Calculated properties

| crystal | system | theory | remark | activation energy E_a (reference: reactants adsorbed separately) [eV] |
|---|---|---|---|---|
| CH3CH2C(O)CHCCCH* + O* -> CH2CH2C(O)CHCCCH* + OH* on Ir (100) | - | rev-vdW-DF2 | this method missed its lab check; a lower path, on which other bonds change too, may exist | 1.32 |
| the reaction BH3* + F* → BH2* + HF* on Rh(111) precovered with 11.9 F per nm² | 1.01 nm² cell | optB88-vdW//rev-vdW-DF2 | the same calculation in rev-vdW-DF2 missed its lab check on clean surfaces' barriers; only an estimate, as no saddle converged | 0.46 |